Simulation summary

Formula, Symmetry, System, Theory, Remark, Result
GaAl3N3Sb, No. 156, -, r2SCAN+rVV10, -, energy of formation -1.05 eV per atom
CsMgSb, No. 129, -, PBEsol on HSE06 bands + SOC, -, electron mobility at 300 K (mean over directions) 128.4 cm²/(V s); electron mobility at 300 K (in the basal plane) 169.3 cm²/(V s); electron mobility at 300 K (along c) 46.53 cm²/(V s); hole mobility at 300 K (mean over directions) 53.50 cm²/(V s); hole mobility at 300 K (in the basal plane) 73.22 cm²/(V s); hole mobility at 300 K (along c) 14.06 cm²/(V s)
ordered WReTe0.5S0.5Se3, No. 6, -, HSE06, doubtful: it includes the strain energy of another functional's geometry, energy of formation -0.35 eV per atom
ordered RbCd0.5Zn0.5As, No. 187, -, BEEF-vdW, -, elastic constant C44 11.28 GPa; Poisson's ratio (Hill average) 0.236; longitudinal speed of sound in a polycrystal 3.288 km/s; transverse speed of sound in a polycrystal 1.934 km/s; elastic Debye temperature 199.1 K
TiAgAl, Immm, -, r²SCAN, -, volume 16.4 Å³ per atom
InAl4AsSb4, R3m, "+1.5% uniaxial strain along [11-20], other dimensions held", CHGNet 0.3.0 (machine-learned potential), without LO-TO splitting, top optical phonon 252 cm⁻¹
ordered CaMgAu2Al0.5Ga0.5, No. 21, -, PET-OMat-S (machine-learned potential), -, shear modulus (Hill average) 14.47 GPa; Young's modulus (Hill average) 40.33 GPa; highest zone-centre vibration of the computed cell 297.1 cm⁻¹; energy of mixing from CaMgAu2Al and CaMgAu2Ga in the I-4m2 structure -0.117 meV/atom; Poisson's ratio (Hill average) 0.394; longitudinal speed of sound in a polycrystal 3.274 km/s
anatase (titanium dioxide), -, +4.5% shear strain between [001] and [100], GGA-PBEsol, doubtful: the differences between the cells may be largely numerical noise or rounding, lowest optical phonon at the zone centre (negative if imaginary) 133.7 cm⁻¹
BaAl2Se2Te2, Cccm, -2% uniaxial strain along [100], GGA-PBEsol, without LO-TO splitting, top optical phonon 400 cm⁻¹
Y2ZrZn3, C2/m, -, WC, -, calculated band gap 0.00 eV
Li3Sc3Ag3Al2Ga, No. 44, -, r2SCAN-L, -, energy of formation -0.32 eV per atom
Zn3SeTe2, No. 119, -, GLLB-SC, -, mean electron mass 0.11 electron masses
ZrNi6Al, No. 123, -1.5% biaxial strain in the (110) plane, GGA-PBEsol, without LO-TO splitting, top optical phonon 351 cm⁻¹
HgZn2SeTe2, P2, -, PET-OMat-S (machine-learned potential), -, highest zone-centre vibration of the computed cell 188.9 cm⁻¹
HfPtSi, Pnma, -, r²SCAN, -, bulk modulus 209 GPa
HfV2O4, Imma, -, HSE06, -, net moment 0.00 μB per atom